When Ga3AlN3As in P3m1, #156 is calculated with PET-MAD-S 1.6 (machine-learned potential), the formation enthalpy is -0.45 eV atom⁻¹.
When ZnGeN2 (zinc germanium dinitride) in R3m, #160 is calculated with PET-OMat-S (machine-learned potential), the formation enthalpy is -0.07 eV atom⁻¹.
When sodium lanthanum vanadium oxide (NaLaVO4) in I4mm, #107 (ferromagnetically ordered) is calculated with DFT (PBE), the formation enthalpy is -2.66 eV atom⁻¹.
We ran SevenNet-0 (machine-learned potential) on Ru2CoIrSi8 in R-3m and found that its formation enthalpy is -0.43 eV atom⁻¹.
When ordered Li0.5K0.5Br in P4/mmm, #123 is calculated with DFT (PBE), the formation enthalpy is -1.52 eV atom⁻¹.
When MgZn5Se3Te3 in P3m1 is calculated with PBE+D3(BJ), the formation enthalpy is -0.63 eV atom⁻¹.
When Cd4Zn2S5Te in P3m1, #156 is calculated with DFT (PBE), the formation enthalpy is -0.63 eV atom⁻¹.
We ran MACE-MPA-0 (machine-learned potential) on CaSnTi2O6 in P4/mmm and found that its formation enthalpy is -2.79 eV atom⁻¹.
When rubidium silver copper bromide (RbAgCuBr4) in P4/nmm, #129 is calculated with DFT (PBE) (remark: doubtful: it includes the strain energy of another functional's geometry), the formation enthalpy is -0.71 eV atom⁻¹.
In the lab, HfO2 (phase not stated) shows a formation enthalpy of -1094 kJ/mol. When cubic hafnium(IV) oxide in Fm-3m, #225 is calculated with MS2, the formation enthalpy is -3.47 eV atom⁻¹.
When lead ruthenium oxide (PbRuO3) in Pm-3m, #221 is calculated with DFT (PBE) (remark: doubtful), the formation enthalpy is -0.90 eV atom⁻¹.
We ran MACE-MPA-0 (machine-learned potential) on vanadium niobium molybdenum carbide (V2Nb2MoC5) in R-3m, #166 and found that its formation enthalpy is -0.34 eV atom⁻¹.
When copper indium gallium sulfide (CuIn4GaS8) in F-43m, #216 is calculated with PET-OMAD-S (machine-learned potential), the formation enthalpy is -0.58 eV atom⁻¹.
When HfZr5O6 in P-6 is calculated with DFT (PBEsol), the formation enthalpy is -2.82 eV atom⁻¹.
When the La-Y-Rh-Al compound LaYRh6Al4 in P6/mmm, #191 is calculated with DFT (PBE), the formation enthalpy is -0.89 eV atom⁻¹.
Measurements on NaNbO3 (Pbcm) find a formation enthalpy of -1315.9 kJ/mol (298 K). When NaNbO3 (sodium metaniobate) in R3c, #161 is calculated with DFT (r2SCAN) (remark: doubtful: it includes the strain energy of another functional's geometry), the formation enthalpy is -2.76 eV atom⁻¹.
When the Ti-W-Zn compound Ti3W3Zn4 in Amm2, #38 is calculated with LAK (remark: doubtful: it includes the strain energy of another functional's geometry), the formation enthalpy is 0.19 eV atom⁻¹.
We ran rev-vdW-DF2 on the Ti-Rh-Co-Al compound Ti2Rh5Co2Al5 in P4mm, #99 (remark: doubtful: it includes the strain energy of another functional's geometry) and found that its formation enthalpy is -0.86 eV atom⁻¹.
We ran DFT (PBEsol) on the Co-Ni compound CoNi3 in P6_3/mmc, #194 and found that its formation enthalpy is 0.02 eV atom⁻¹.
When Cs4Cr2S5 in Cm is calculated with DFT (LDA) (remark: doubtful: it includes the strain energy of another functional's geometry), the formation enthalpy is -0.86 eV atom⁻¹.
When tungsten rhenium tin telluride (WRe2SnTe8) in Pm, #6 is calculated with PBE+D3(BJ), the formation enthalpy is 0.08 eV atom⁻¹.
We ran DFT (PBEsol) on Ir2P (diiridium phosphide) in Fm-3m, #225 and found that its formation enthalpy is -0.38 eV atom⁻¹.
We ran PET-OMat-S (machine-learned potential) on Mn2HgTe3 in Imm2 (remark: not the ground state) and found that its formation enthalpy is -0.12 eV atom⁻¹.
When half-Heusler ZrCoSb in F-43m is calculated with DFT (PBE), the formation enthalpy is -0.77 eV atom⁻¹.
When NiRu2 in P-3m1 is calculated with DFT (PBE) (remark: doubtful: it includes the strain energy of another functional's geometry), the formation enthalpy is 0.15 eV atom⁻¹.
We ran DFT (PBE) on Sc2Pb in P63/mmc and found that its formation enthalpy is -0.35 eV atom⁻¹.
We ran DFT (r2SCAN) on tantalum niobium titanium nitride (TaNbTiN3) in Amm2, #38 and found that its formation enthalpy is -1.43 eV atom⁻¹.
We ran PW91 on ordered InTe0.5S0.5 in P4/mmm, #123 (remark: doubtful: it includes the strain energy of another functional's geometry) and found that its formation enthalpy is -0.30 eV atom⁻¹.
When vanadium cobalt nickel silicide (V3Co2NiSi3) in P3m1, #156 is calculated with DFT (PBE), the formation enthalpy is -0.30 eV atom⁻¹.
When ordered Ga0.5Al1.5O3 in R-3, #148 is calculated with MACE-MPA-0+D3(BJ) (machine-learned potential), the formation enthalpy is -2.96 eV atom⁻¹.
When barium scandium niobium oxide (Ba2ScNbO6) in P4/mmm, #123 is calculated with DFT (PBE), the formation enthalpy is -3.07 eV atom⁻¹.
When AuAlO2 in R-3m is calculated with SevenNet-l3i5 (machine-learned potential), the formation enthalpy is -1.62 eV atom⁻¹.